First-principles data

intermetallic MgAu2 (Cmcm), (131) face; RPBE (remark: on (131), next to Au); RPBE activation energy for H2 dissociation from the gas phase 1.02 eV; transition-state energy ETS for dissociative adsorption of H2 with the RPBE functional 1.02 eV